DFT results

chalcopyrite-type LiPN2 | r²SCAN | ρ_calc: 2.95 g/cm^3 | energy relative to competing phases: -213 meV atom⁻¹ | cohesive energy: 4.59 eV per atom
tetragonal SnMg2SiAs4 [I-4, no. 82] | r²SCAN+rVV10 | ρ_calc: 4.08 g/cm^3 | energy relative to competing phases: 3 meV atom⁻¹ | cohesive energy: 3.42 eV per atom
tetragonal intermetallic ScV2Al4 [I4/mmm, no. 139] | r²SCAN | ρ_calc: 3.73 g/cm^3 | cohesive energy: 4.41 eV per atom | density of states at the Fermi level: 0.36 per eV per atom
orthorhombic intermetallic HoIn2 [Cmmm, no. 65] | r²SCAN | ρ_calc: 8.80 g/cm^3 | energy relative to competing phases: 6 meV atom⁻¹ | density of states at the Fermi level: 0.43 per eV per atom
tetragonal Zn3BeTe4 (zinc beryllium telluride) [I-42m, no. 121] | r²SCAN | ρ_calc: 5.51 g/cm^3 | energy relative to competing phases: 7 meV atom⁻¹ | cohesive energy: 2.70 eV per atom
cubic SrGeO3 [Pm-3m, no. 221] | r²SCAN | ρ_calc: 6.29 g/cm^3 | energy relative to competing phases: 84 meV atom⁻¹ | cohesive energy: 5.28 eV per atom [observed: SrGeO3 (triclinic, P-1): density = 4.47 g/cm³ (direct density measurement)]
Ti2VO4 [Fdd2] | r²SCAN+U | ρ_calc: 4.71 g/cm^3 | energy relative to competing phases: 49 meV atom⁻¹
trigonal MoSeS [P-3m1, no. 164] | r²SCAN+rVV10 | ρ_calc: 5.87 g/cm^3 | energy relative to competing phases: 16 meV atom⁻¹ | cohesive energy: 4.78 eV per atom
monoclinic PbGeSe2 [Pm, no. 6] | r²SCAN+rVV10 | ρ_calc: 6.73 g/cm^3 | energy relative to competing phases: 56 meV atom⁻¹ | cohesive energy: 3.54 eV per atom
Na7Tl [Fm-3m] | r²SCAN | ρ_calc: 2.28 g/cm^3 | energy relative to competing phases: 25 meV atom⁻¹ | cohesive energy: 1.23 eV per atom | density of states at the Fermi level: 0.36 per eV per atom
Ca4InGe4 [C2/c] | r²SCAN | ρ_calc: 4.26 g/cm^3 | energy relative to competing phases: 5 meV atom⁻¹ | cohesive energy: 3.61 eV per atom | density of states at the Fermi level: 0.24 per eV per atom
Sc2C [P-3m1] | r²SCAN | ρ_calc: 3.13 g/cm^3 | energy relative to competing phases: 26 meV atom⁻¹ | cohesive energy: 5.78 eV per atom | density of states at the Fermi level: 0.44 per eV per atom
orthorhombic Ca3MgTe4 (calcium magnesium telluride) [Cmmm, no. 65] | r²SCAN+rVV10 | ρ_calc: 4.46 g/cm^3 | energy relative to competing phases: 30 meV atom⁻¹ | cohesive energy: 3.98 eV per atom
chalcopyrite InCuSe2 [I-42d, no. 122] | r²SCAN+rVV10 | ρ_calc: 5.77 g/cm^3 | energy relative to competing phases: -33 meV atom⁻¹ | cohesive energy: 3.58 eV per atom | density of states at the Fermi level: 0.00 per eV per atom [observed: density = 5.77 g/cm³ (chalcopyrite), cohesive energy = 3.239 eV per atom (mass spectrometry)]
hexagonal intermetallic SrHgSn [P63/mmc, no. 194] | r²SCAN+rVV10 | ρ_calc: 7.51 g/cm^3 | energy relative to competing phases: 20 meV atom⁻¹ | cohesive energy: 2.70 eV per atom | density of states at the Fermi level: 0.08 per eV per atom
GaNb3O9 [Pc], no spin | r²SCAN | ρ_calc: 5.37 g/cm^3 | cohesive energy: 6.33 eV per atom